Simulation summary

Within HSE, Ti4Al3 (P6/mmm) (remark: without LO-TO splitting) is found to have a highest zone-center phonon frequency of 502 cm⁻¹.